Computed values

r2SCAN+rVV10 run on unsupported 8-cation-layer Hf0.5Zr0.5O2 (101) slab cleaved from the monoclinic P21/c phase, interleaved Hf and Zr planes, top and bottom surfaces each with 2 H2O adsorbed per 41 Å² cell (remark: not checked against measurements) finished: out-of-plane distance between metal-ion layers 1 and 2, numbered from each free surface and averaged over the two = 1.585 Å, out-of-plane distance between metal-ion layers 2 and 3, numbered from each free surface and averaged over the two = 1.745 Å, out-of-plane distance between metal-ion layers 3 and 4, numbered from each free surface and averaged over the two = 1.666 Å, out-of-plane distance between metal-ion layers 4 and 5, numbered from each free surface and averaged over the two = 1.722 Å